When interstitial H (charge +1; 0.1 Å into the amorphous SiO2 from the interface; nearest its centre are H at 0.0 Å, Si at 1.5 Å and O at 2.3 Å) in a stack of SiO2/Si(110) is calculated with PBEsol on HSE06 geometries (remark: atoms' shifts narrowly missed their lab check; one small model of the interface), the initial-state Si 2p binding-energy shift caused by the defect (one atom 1.5 Å from the defect's centre) is 0.70 eV, the initial-state O 1s binding-energy shift caused by the defect (one atom 2.3 Å from the defect's centre) is 0.30 eV, the initial-state O 1s binding-energy shift caused by the defect (one atom 2.5 Å from the defect's centre) is 2.37 eV, the initial-state O 1s binding-energy shift caused by the defect (one atom 2.8 Å from the defect's centre) is 0.91 eV, the initial-state Si 2p binding-energy shift caused by the defect (one atom 2.9 Å from the defect's centre) is 1.19 eV and the initial-state Si 2p binding-energy shift caused by the defect (mean over 2 atoms 3.1 Å from the defect's centre) is 0.36 eV.

We ran one-shot HSE06 on r2SCAN+rVV10 orbitals and geometries on an m-Hf0.5Zr0.5O2 (001) slab in vacuum (P21/c, 6 cation layers) (Hf and Zr in alternate planes, 2×1 cell, bare, doped with 1 Ta for Hf and 1 N for O per 53 Å² cell, dopants in the second cation layer at the face with the lower vacuum level before doping) (remark: not checked against measurements) and found that its solution energy (taking up monoclinic TaON and giving off monoclinic HfO2) is 0.441 eV per Ta.